formula  symmetry  method  remark  hole conductivity effective mass (directional harmonic mean) [m_e]
AuAg<sub>2</sub>TeSe<sub>3</sub>Br  Cm, No. 8  TASK  doubtful  0.334